Calculations on rhombohedral AuTaBr6 (No. 148) with rSCAN yield a calculated VBM–CBM gap of 1.03 eV.
With mBJ, we obtain for Y2Si2O7 (P21/m) a calculated VBM–CBM gap of 7.14 eV.